According to PBEsol on HSE06 geometries, Os on Zr's site in monoclinic ZrO2 (P21/c) (charge -3, spin 1/2, about C1 symmetry, nucleus: Zr with 7 O at 2.05 to 2.36 Å, 3.65 Å from the atom with the most spin) (remark: not checked against measurements; this charge is never the stable one) has a ⁹¹Zr nuclear quadrupole coupling constant (NQCC) of 28.5 MHz.